[r²SCAN with a full core hole] low-density a-InGaZnO₄ model with ρ = 5.53 g·cm⁻³, O atom (neighbours Ga at 1.84 Å (which has 4 O), Zn at 1.96 Å (4 O), In at 2.15 Å (5 O)), defect-free quenched configuration #4, spectral broadening 1 eV, measured ZnO peak used as the energy calibration standard (remark: such values missed their lab check; a learned potential made the glass): O K-edge absorption onset at a cross section of 0.25 Mb = 531.69 eV, O K-edge absorption centroid position in the 528–548 eV window = 538.53 eV, O K-edge XAS peak position (1st of 4 peaks) = 533.3 eV, O K-edge absorption peak energy (2nd of 4 peaks) = 538.5 eV, position of the 3rd of 4 oxygen K-edge X-ray absorption peaks = 540.8 eV, X-ray absorption peak energy E_p (O K edge, 4th of 4 peaks) = 545.4 eV
[r²SCAN with a full core hole] amorphous In-Ga oxide (In:Ga = 1:1), O atom (neighbours Ga at 1.84 Å (which has 4 O), Ga at 2.01 Å (5 O), In at 2.08 Å (6 O); 2.77 Å from the defect) at an O vacancy (charge +2; the missing O was bonded to 2 In and 1 Ga; nearest metals In at 2.1 Å, In at 2.4 Å, Ga at 2.6 Å, Ga at 3.6 Å and In at 3.7 Å), 1 eV broadening, energy scale calibrated to ZnO's measured peak (remark: such values missed their lab check; a learned potential made the glass; includes a lasting rearrangement of the glass): O K-edge absorption onset at a cross section of 0.25 Mb = 531.95 eV, O K-edge absorption centroid position in the 528–548 eV window = 538.86 eV, O K-edge XAS peak position (1st of 4 peaks) = 534.4 eV, O K-edge absorption peak energy (2nd of 4 peaks) = 538.2 eV, position of the 3rd of 4 oxygen K-edge X-ray absorption peaks = 544.0 eV, X-ray absorption peak energy E_p (O K edge, 4th of 4 peaks) = 546.5 eV
[r²SCAN with half a core hole] amorphous indium gallium zinc oxide with an atomic ratio of In:Ga:Zn = 2:1:2, mean spectrum of 8 random O atoms, defect-free quenched configuration #4, spectral broadening 1 eV, measured ZnO peak used as the energy calibration standard (remark: such values missed their lab check; a learned potential made the glass): O K-edge absorption onset at a cross section of 0.25 Mb = 531.62 eV, O K-edge absorption centroid position in the 528–548 eV window = 538.61 eV, O K-edge XAS peak position (1st of 2 peaks) = 534.5 eV, O K-edge absorption peak energy (2nd of 2 peaks) = 537.7 eV
[r²SCAN with half a core hole] amorphous In-Ga-Zn oxide (In:Ga:Zn = 3:1:1), O atom (neighbours Ga at 1.87 Å (which has 4 O), Zn at 1.92 Å (4 O), In at 2.10 Å (5 O), Zn at 2.31 Å (4 O)), defect-free, quenched sample 3, 1 eV broadening, energy scale calibrated to ZnO's measured peak (remark: such values missed their lab check; a learned potential made the glass): O K-edge absorption onset at a cross section of 0.25 Mb = 532.24 eV, O K-edge absorption centroid position in the 528–548 eV window = 539.05 eV, O K-edge XAS peak position (1st of 3 peaks) = 534.9 eV, O K-edge absorption peak energy (2nd of 3 peaks) = 537.7 eV, position of the 3rd of 3 oxygen K-edge X-ray absorption peaks = 546.9 eV
[r²SCAN with half a core hole] amorphous In-Zn oxide (In:Zn = 1:3), O atom (neighbours Zn at 1.96 Å (which has 4 O), Zn at 1.98 Å (4 O), In at 2.06 Å (5 O), Zn at 2.34 Å (5 O)), defect-free, quenched sample 4, 1 eV broadening, energy scale calibrated to ZnO's measured peak (remark: such values missed their lab check; a learned potential made the glass): O K-edge absorption onset at a cross section of 0.25 Mb = 531.47 eV, O K-edge absorption centroid position in the 528–548 eV window = 538.46 eV, O K-edge XAS peak position (1st of 2 peaks) = 535.0 eV, O K-edge absorption peak energy (2nd of 2 peaks) = 542.9 eV
[LAK with a full core hole on r²SCAN geometries] amorphous In-Ga-Zn oxide (In:Ga:Zn = 1:3:6), O atom (neighbours Zn at 1.83 Å (which has 3 O), Zn at 1.90 Å (4 O), Zn at 1.96 Å (4 O)), defect-free, quenched sample 1, 1 eV broadening, energy scale calibrated to ZnO's measured peak (remark: such values missed their lab check; a learned potential made the glass): O K-edge absorption onset at a cross section of 0.25 Mb = 531.50 eV, O K-edge absorption centroid position in the 528–548 eV window = 538.43 eV, O K-edge XAS peak position (1st of 3 peaks) = 533.1 eV, O K-edge absorption peak energy (2nd of 3 peaks) = 537.2 eV, position of the 3rd of 3 oxygen K-edge X-ray absorption peaks = 544.0 eV
[r²SCAN with a full core hole] amorphous In-Ga-Zn oxide (In:Ga:Zn = 1:1:2), O atom (of a hydroxyl; neighbours Zn at 1.96 Å (which has 4 O), In at 2.13 Å (5 O); H at 0.979 Å; 0.98 Å from the defect) at interstitial H (charge +1; as a hydroxyl; nearest metals Zn at 2.3 Å, In at 2.5 Å, Zn at 2.6 Å, In at 2.7 Å and Zn at 3.2 Å), 1 eV broadening, energy scale calibrated to ZnO's measured peak (remark: such values missed their lab check; a learned potential made the glass): O K-edge absorption onset at a cross section of 0.25 Mb = 533.08 eV, O K-edge absorption centroid position in the 528–548 eV window = 539.35 eV, position of the only O K-edge absorption peak = 538.0 eV
[r²SCAN with half a core hole] amorphous indium gallium zinc oxide with an atomic ratio of In:Ga:Zn = 5:1:6, O atom (of a hydroxyl; neighbours In at 2.10 Å (which has 4 O), In at 2.26 Å (6 O); H at 0.979 Å; 0.98 Å from the defect) at interstitial H (charge +1; as a hydroxyl; nearest metals Zn at 2.5 Å, Zn at 2.6 Å, In at 2.6 Å, In at 2.6 Å and In at 2.8 Å), 1 eV broadening applied, energy calibrant: measured ZnO peak (remark: such values missed their lab check; a learned potential made the glass): O K-edge absorption onset at a cross section of 0.25 Mb = 532.72 eV, O K-edge absorption centroid position in the 528–548 eV window = 539.63 eV, O K-edge XAS peak position (1st of 3 peaks) = 534.1 eV, O K-edge absorption peak energy (2nd of 3 peaks) = 538.9 eV, position of the 3rd of 3 oxygen K-edge X-ray absorption peaks = 542.7 eV
[r²SCAN with a full core hole] amorphous indium gallium zinc oxide with an atomic ratio of In:Ga:Zn = 1:1:4, O atom (neighbours Zn at 1.92 Å (which has 4 O), Ga at 1.96 Å (5 O), Zn at 1.96 Å (5 O), Zn at 2.24 Å (5 O)), defect-free quenched configuration #1, spectral broadening 1 eV, measured ZnO peak used as the energy calibration standard (remark: such values missed their lab check; a learned potential made the glass): O K-edge absorption onset at a cross section of 0.25 Mb = 531.95 eV, O K-edge absorption centroid position in the 528–548 eV window = 539.12 eV, O K-edge XAS peak position (1st of 4 peaks) = 533.7 eV, O K-edge absorption peak energy (2nd of 4 peaks) = 538.2 eV, position of the 3rd of 4 oxygen K-edge X-ray absorption peaks = 542.7 eV, X-ray absorption peak energy E_p (O K edge, 4th of 4 peaks) = 547.2 eV
[r²SCAN with a full core hole] amorphous In-Zn mixed oxide with a molar In-to-Zn ratio of 1:1, O atom (neighbours Zn at 1.88 Å (which has 4 O), Zn at 2.02 Å (4 O), In at 2.06 Å (5 O), Zn at 2.25 Å (5 O)), defect-free quenched configuration #4, spectral broadening 1 eV, measured ZnO peak used as the energy calibration standard (remark: such values missed their lab check; a learned potential made the glass): O K-edge absorption onset at a cross section of 0.25 Mb = 531.53 eV, O K-edge absorption centroid position in the 528–548 eV window = 538.52 eV, O K-edge XAS peak position (1st of 4 peaks) = 533.9 eV, O K-edge absorption peak energy (2nd of 4 peaks) = 535.3 eV, position of the 3rd of 4 oxygen K-edge X-ray absorption peaks = 537.4 eV, X-ray absorption peak energy E_p (O K edge, 4th of 4 peaks) = 546.2 eV
[LAK with a full core hole on r²SCAN geometries] amorphous indium gallium zinc oxide with an atomic ratio of In:Ga:Zn = 2:1:1, mean spectrum of 8 random O atoms, defect-free quenched configuration #1, spectral broadening 1 eV, measured ZnO peak used as the energy calibration standard (remark: such values missed their lab check; a learned potential made the glass): O K-edge absorption onset at a cross section of 0.25 Mb = 531.63 eV, O K-edge absorption centroid position in the 528–548 eV window = 538.33 eV, O K-edge XAS peak position (1st of 2 peaks) = 534.3 eV, O K-edge absorption peak energy (2nd of 2 peaks) = 537.8 eV
[LAK with a full core hole on r²SCAN geometries] a-Ga₂O₃, O atom (neighbours Ga at 1.85 Å (which has 4 O), Ga at 1.86 Å (4 O), Ga at 1.88 Å (4 O)), defect-free quenched configuration #2, spectral broadening 1 eV, measured ZnO peak used as the energy calibration standard (remark: such values missed their lab check; a learned potential made the glass): O K-edge absorption onset at a cross section of 0.25 Mb = 533.16 eV, O K-edge absorption centroid position in the 528–548 eV window = 539.11 eV, O K-edge XAS peak position (1st of 3 peaks) = 534.5 eV, O K-edge absorption peak energy (2nd of 3 peaks) = 537.3 eV, position of the 3rd of 3 oxygen K-edge X-ray absorption peaks = 539.9 eV
[r²SCAN with a full core hole] amorphous In-Ga mixed oxide with a molar In-to-Ga ratio of 3:1, O atom (neighbours Ga at 1.86 Å (which has 4 O), Ga at 1.92 Å (5 O), In at 2.14 Å (6 O)), defect-free quenched configuration #2, spectral broadening 1 eV, measured ZnO peak used as the energy calibration standard (remark: such values missed their lab check; a learned potential made the glass): O K-edge absorption onset at a cross section of 0.25 Mb = 531.79 eV, O K-edge absorption centroid position in the 528–548 eV window = 539.21 eV, O K-edge XAS peak position (1st of 4 peaks) = 533.4 eV, O K-edge absorption peak energy (2nd of 4 peaks) = 539.3 eV, position of the 3rd of 4 oxygen K-edge X-ray absorption peaks = 541.5 eV, X-ray absorption peak energy E_p (O K edge, 4th of 4 peaks) = 544.3 eV
[r²SCAN with half a core hole] amorphous indium gallium zinc oxide with an atomic ratio of In:Ga:Zn = 3:1:2, O atom (neighbours Zn at 1.91 Å (which has 4 O), In at 2.03 Å (4 O), In at 2.12 Å (5 O)), defect-free quenched configuration #3, spectral broadening 1 eV, measured ZnO peak used as the energy calibration standard (remark: such values missed their lab check; a learned potential made the glass): O K-edge absorption onset at a cross section of 0.25 Mb = 531.37 eV, O K-edge absorption centroid position in the 528–548 eV window = 538.49 eV, O K-edge XAS peak position (1st of 3 peaks) = 533.7 eV, O K-edge absorption peak energy (2nd of 3 peaks) = 536.1 eV, position of the 3rd of 3 oxygen K-edge X-ray absorption peaks = 542.9 eV
[LAK with a full core hole on r²SCAN geometries] a-In₂O₃, O atom (neighbours In at 2.07 Å (which has 5 O), In at 2.11 Å (5 O), In at 2.14 Å (6 O)), defect-free quenched configuration #3, spectral broadening 1 eV, measured ZnO peak used as the energy calibration standard (remark: such values missed their lab check; a learned potential made the glass): O K-edge absorption onset at a cross section of 0.25 Mb = 531.29 eV, O K-edge absorption centroid position in the 528–548 eV window = 538.38 eV, O K-edge XAS peak position (1st of 3 peaks) = 533.2 eV, O K-edge absorption peak energy (2nd of 3 peaks) = 535.6 eV, position of the 3rd of 3 oxygen K-edge X-ray absorption peaks = 540.1 eV
[r²SCAN with a full core hole] amorphous indium gallium zinc oxide with an atomic ratio of In:Ga:Zn = 1:3:2, O atom (neighbours Ga at 1.87 Å (which has 4 O), Zn at 1.90 Å (4 O), Zn at 1.96 Å (4 O), Zn at 1.98 Å (4 O)), defect-free quenched configuration #1, spectral broadening 1 eV, measured ZnO peak used as the energy calibration standard (remark: such values missed their lab check; a learned potential made the glass): O K-edge absorption onset at a cross section of 0.25 Mb = 532.95 eV, O K-edge absorption centroid position in the 528–548 eV window = 539.36 eV, O K-edge XAS peak position (1st of 3 peaks) = 535.6 eV, O K-edge absorption peak energy (2nd of 3 peaks) = 538.6 eV, position of the 3rd of 3 oxygen K-edge X-ray absorption peaks = 542.5 eV
[LAK with a full core hole on r²SCAN geometries] amorphous indium gallium zinc oxide with an atomic ratio of In:Ga:Zn = 4:2:3, O atom (neighbours In at 2.12 Å (which has 5 O), In at 2.16 Å (6 O), In at 2.25 Å (6 O), In at 2.37 Å (6 O)), defect-free quenched configuration #1, spectral broadening 1 eV, measured ZnO peak used as the energy calibration standard (remark: such values missed their lab check; a learned potential made the glass): O K-edge absorption onset at a cross section of 0.25 Mb = 531.43 eV, O K-edge absorption centroid position in the 528–548 eV window = 538.30 eV, O K-edge XAS peak position (1st of 2 peaks) = 532.9 eV, O K-edge absorption peak energy (2nd of 2 peaks) = 540.1 eV
[r²SCAN with half a core hole] amorphous indium gallium zinc oxide with an atomic ratio of In:Ga:Zn = 1:2:1, O atom (of a hydroxyl; neighbours Zn at 2.02 Å (which has 5 O), Zn at 2.19 Å (4 O), In at 2.21 Å (5 O); H at 0.978 Å; 0.98 Å from the defect) at interstitial H (charge +1; as a hydroxyl; nearest metals Zn at 2.3 Å, Ga at 2.5 Å, In at 2.7 Å, Zn at 2.8 Å and Ga at 3.0 Å), 1 eV broadening applied, energy calibrant: measured ZnO peak (remark: such values missed their lab check; a learned potential made the glass; includes a lasting rearrangement of the glass): O K-edge absorption onset at a cross section of 0.25 Mb = 533.62 eV, O K-edge absorption centroid position in the 528–548 eV window = 540.13 eV, O K-edge XAS peak position (1st of 2 peaks) = 539.5 eV, O K-edge absorption peak energy (2nd of 2 peaks) = 546.2 eV